{"compound": "monoclinic CsB7O10(OH)2", "space_group": "C2/c, no. 15", "method": "r²SCAN", "nearest neighbours (H–O) [Å]": 0.98, "nearest neighbours (B–O) [Å]": 1.34, "nearest neighbours (Cs–O) [Å]": 3.23}